DFT results

Task: estimate the r2SCAN+rVV10 result for BiErTe3 (space group R3m).
Answer: volume per atom 34 Å3/atom

Q: What does r2SCAN+rVV10 give for Hg2CdTe3 (space group Imm2)?
A: The volume per atom is 35 Å3/atom.

Task: estimate the r2SCAN+rVV10 result for Ni5AsSe2 (space group I4/mmm) (remark: the magnetic order is undecided).
Answer: max. atomic moment 0.20 μB, μ0M 0.09 T, abs((N_↑ − N_↓)/(N_↑ + N_↓)) at EF 24 % and magnetic energy difference ΔE = E_other − EFM (lowest-energy other order) 1 meV per magnetic atom

Task: estimate the r2SCAN result for a (012) slab of PRuTa (space group Pnma).
Answer: γ_surf 2.3 J m-2